Calculated properties

An O atom (of a hydroxyl; neighbours Ga at 1.86 Å (which has 4 O), Zn at 1.95 Å (2 O); H at 0.993 Å; 0.99 Å from the defect) at interstitial H (charge -1; as a hydroxyl; nearest metals Ga at 2.4 Å, Zn at 2.5 Å, Ga at 2.5 Å, Zn at 2.7 Å and Zn at 2.8 Å) in amorphous phase of InGaZnO4 (3 K/ps quench) was studied in HSE06 on r2SCAN geometries (remark: such values missed their lab check; a learned potential made the glass; it may ionize in a larger cell; metals trap two of the electrons, and in HSE06 such forms are almost never as stable as charge +1; includes a lasting rearrangement of the glass; the sign means little, as η is near 1), where its nuclear quadrupole coupling constant C_Q of ¹⁷O equals -5.92 MHz and its asymmetry parameter η of the electric field gradient tensor equals 0.96.

The etch step (*N)SiF3 + H2O(g) → *NH + SiF3(OH)(g) (H2O breaking the last Si-N back bond; once the site has reacted with 2 HF) on β-Si3N4(0001) with a mixed termination of 6.0 OH nm⁻² and 6.0 NH nm⁻² (1.50 nm² cell) was studied in r2SCAN+rVV10 (remark: the surface is metastable, as it has a lower form), where its change in perpendicular dipole moment per cell from the starting surface to the end of the step (positive towards the vacuum, any evolved gas removed) equals 0.24 e Å.

Within PBEsol, a substitutional sodium dopant in diamond (carbon) (charge +1, 2 unpaired electrons) (remark: its small supercell probably lowers the symmetry; rough, as its spin state depends on the k-points) is found to have a d(Na–C) to the closest C atom of 1.90 Å and a d(Na–C) for the 2nd–4th nearest C atoms of 1.91 Å.

The band of the antisymmetric Si-C stretch of CH3 bonded to Ru and Si (one mode per cell) at the reacting site before the step Cl* + SiMe3* → SiMe3Cl (earlier: SiMe3Cl dissociates at its bond to Cl) on bare Ru(0001) (1.0 nm² cell) was studied in r2SCAN+rVV10 (remark: not checked against measurements), where its infrared band strength per cell for out-of-plane polarisation equals 0.1 km/mol.

Interstitial tantalum in alpha-alumina (R-3c, no. 167) (charge +3, atom: Ta with 6 O at 1.90 to 2.31 Å, part of the defect) was studied in r2SCAN, where its Ta Bader charge q (ground state) equals 1.77 e.

the carbon–technetium neutral-atom pair in isolation (lowest electronic state found, positive if the Tc end is positive) was studied in scalar-relativistic r2SCAN, where its net electric dipole at a pair distance of 0.45 Å equals -0.72 D, its net electric dipole at a pair distance of 0.5 Å equals -1.12 D, its net electric dipole at a pair distance of 0.6 Å equals -1.57 D, its net electric dipole at a pair distance of 0.7 Å equals -1.46 D, its net electric dipole at a pair distance of 0.8 Å equals 1.15 D and its net electric dipole at a pair distance of 0.9 Å equals 1.84 D.

Vacancy-mediated titanium diffusion on the germanium sublattice in rutile germanium dioxide (path: the lowest for long-range travel along one line, charge -4) was studied in r2SCAN (remark: not checked against measurements), where its Em equals 3.54 eV.

the calcium–strontium neutral-atom pair in isolation (lowest electronic state found, relative to the separate atoms) was studied in scalar-relativistic Hartree-Fock (remark: not checked against measurements), where its interatomic potential energy U(r) at r = 2 Å equals 8.078 eV, its interatomic potential energy U(r) at r = 2.2 Å equals 5.292 eV, its interatomic potential energy U(r) at r = 2.4 Å equals 3.672 eV, its interatomic potential energy U(r) at r = 2.6 Å equals 2.611 eV, its interatomic potential energy U(r) at r = 2.8 Å equals 1.779 eV and its interatomic potential energy U(r) at r = 3 Å equals 1.189 eV.